Simulation summary

crystal & symmetry & system & method & result \\
\hline
BeICl & C2/c & temperature: 300, bands: hse06, doping: 19 & Boltzmann transport at a constant relaxation time (r2SCAN's bands fitted to HSE06's, with spin-orbit coupling) & n-type Seebeck coefficient S (10¹⁹ cm⁻³, 300 K, CRTA) -249 uV/K; conductivity effective mass m*c for 10¹⁹ cm⁻³ n-type doping at 300 K 0.47 m₀; electron Fermi-surface complexity factor (carrier density 10¹⁹ cm⁻³, T = 300 K) 1.7; n-type PF_max (300 K, τ = 10 fs) 5.1 μW/(cm K²); maximum n-type power factor along the best axis at 300 K (τ = 10 fs) 7.6 μW/(cm K²); best-to-worst-axis S²σ ratio at 300 K, at the electron concentration that maximises the best-axis S²σ 57.5 \\
AlGeTe3 & R-3, no. 148 & temperature: 300, doping: 19 & a constant relaxation time in r2SCAN & n-type Seebeck coefficient S (10¹⁹ cm⁻³, 300 K, CRTA) -322 uV/K; thermoelectric power from the band structure alone for 10¹⁹ holes/cm³ at 300 K 429 uV/K \\